First-principles data

| compound | system | theory | remark | log10 of the fractional coverage of physisorbed or chemisorbed intact molecules in equilibrium with the gas at 250 °C, not counting reactions |
|---|---|---|---|---|
| methylated a-SiO2 (SiOCH model) with 2.8 Si-CH3 and 1.4 OH per nm² | H2 adsorbed on a full inhibitor layer of octylphosphonic acid (bound by OctPO3H2 + OH* → PC8H18O3* + H2O; 0.7 per nm²), surface cell area 1.45 nm², p = 10 Pa | transition-state theory on rev-vdW-DF2//r2SCAN+rVV10 | r2SCAN+rVV10 missed its lab check on layers' densities and losses; one patch of a glass that a learned potential made; the slab may have a lower form | -7.5 |
| bare W(110) | HfCl4 adsorbed on a full inhibitor layer of bis(dimethylamino)dimethylsilane (bound by SiMe2(NMe2)2 → SiC4H12N* + C2H6N*; 1.3 per nm²), 1.48 nm² cell, gas at 10 Pa | transition-state theory on r2SCAN+rVV10 | not checked against measurements; it binds more strongly between the inhibitors; rates may be too high at low temperature; with estimated vibrations | -9.2 |
| amorphous Al2O3 with 7.2 OH per nm² | BCl3 adsorbed, 1.11 nm² cell, gas at 10 Pa | transition-state theory on ωB97M-V//r2SCAN+rVV10 | not checked against measurements; includes a surface proton's move; one patch of a glass that a learned potential made; the slab has a lower form | 0.0 |
| amorphous HfO2 with 6.7 OH per 100 Å² of surface | 1-hexyne adsorbed, surface cell area 1.19 nm², p = 10 Pa | transition-state theory on r2SCAN+rVV10 | not checked against measurements; one patch of a glass that a learned potential made | -4.1 |
| clean TiN(100) | bis(ethylbenzene)molybdenum adsorbed on a full inhibitor layer of acetylacetone (enol) (bound by Hacac → C5H7O2* + ½ H2; 3.4 per nm²), less one molecule per cell,, surface cell area 1.78 nm², p = 10 Pa | transition-state theory on rev-vdW-DF2//r2SCAN+rVV10 | not checked against measurements; its electronic state is in doubt; with estimated vibrations | -9.4 |
| a-Si3N4 with 4.3 NH2/nm² and 4.3 NH/nm² | methoxo(methyl)bis(methylcyclopentadienyl)hafnium adsorbed, surface cell area 1.16 nm², p = 10 Pa | transition-state theory on rev-vdW-DF2//r2SCAN+rVV10 | not checked against measurements; one patch of a glass that a learned potential made; the slab has a lower form | -7.9 |
| clean Ru(0001) | HfI4 adsorbed on a full inhibitor layer of bis(dimethylamino)dimethylsilane (bound by SiMe2(NMe2)2 → SiC6H17N2* + ½ H2; 1.9 per nm²), surface cell area 1.57 nm², p = 10 Pa | transition-state theory on optB88-vdW//r2SCAN+rVV10 | not checked against measurements; it binds more strongly between the inhibitors; with estimated vibrations | -8.9 |
| hydroxylated monoclinic ZrO2(-111), with 4.5 bridging OH per nm² | H2O adsorbed on a full inhibitor layer of (dimethylamino)trimethylsilane (bound by SiMe3(NMe2) + H* → SiC3H9* + C2H7N; 3.0 per nm²), 1.33 nm² cell, gas at 10 Pa | transition-state theory on HSE06-D3(BJ)//r2SCAN+rVV10 | r2SCAN+rVV10 missed its lab check on layers' densities and losses | -5.6 |
| clean Cu(111) | RuO4 adsorbed on a full inhibitor layer of HCOOH (bound by HCOOH → CHO2* + ½ H2; 6.7 per nm²), surface cell area 1.48 nm², p = 10 Pa | transition-state theory on r2SCAN+rVV10 | not checked against measurements; the inhibitors move aside, over an unknown barrier; with estimated vibrations | 0.0 |
| model native oxide of Mo: a-MoO3, 4.1 OH nm⁻² | bis(dimethylamino)dimethylsilane adsorbed, surface cell area 1.46 nm², p = 10 Pa | transition-state theory on r2SCAN+rVV10 | not checked against measurements; an electron probably moves on adsorption; one patch of a glass that a learned potential made; the adsorbed molecule is an ion | -4.2 |